Rb<sub>4</sub>PbBr<sub>6</sub> (#167), In dopant on a Pb site, 1 of 4 replaced by SevenNet-l3i5+D3(BJ) (machine-learned potential) -> substitution energy 0.3 eV
Sr<sub>2</sub>Bi<sub>2</sub>O<sub>5</sub> (#11), Mg dopant on a Bi site (site 1 of 2), 1 of 8 replaced by MACE-MPA-0 (machine-learned potential) -> substitution energy -1.0 eV
TaSi2C3 (Cmc21), (110) surface, 14.8 Å film by optB86b-vdW (remark: doubtful: it includes the strain energy of another functional's geometry) -> surface energy 2.6 J/m²
Mg3Y2Au4 (P-3m1), (10-10) surface, 8.2 Å film by DFT (PBEsol) (remark: doubtful: the cells may differ in a second way, such as a distortion that only some of them made, so their differences needn't come from the stated change) -> density of states within about 0.2 eV of the Fermi level 0.521 states/eV per atom
AlGaS2Se (Cc) by PET-OMat-S (machine-learned potential) -> transverse speed of sound in a polycrystal 2.455 km/s, elastic Debye temperature 274.5 K
CaYPt<sub>4</sub>In<sub>2</sub> (#187) by PET-OMat-S (machine-learned potential) -> shear modulus (Hill average) 32.75 GPa, Young's modulus (Hill average) 88.09 GPa, elastic constant C11 157.3 GPa, elastic constant C12 98.16 GPa, elastic constant C13 59.05 GPa, elastic constant C33 124.2 GPa
CaZnGe (P-62m) by SevenNet-l3i5 (machine-learned potential) (remark: without LO-TO splitting) -> top optical phonon 199 cm⁻¹
Sc<sub>3</sub>WHf<sub>3</sub>N<sub>8</sub> (#166) by DFT (PBEsol) -> density of states within about 0.4 eV of the Fermi level 0.282 states/eV per atom